Calculated properties

According to PBEsol, Si: silicon with 1 Li and 1 H added, and 1 Si removed, in charge state −2, structure a3d10f has an E − E_start of -0.50 eV.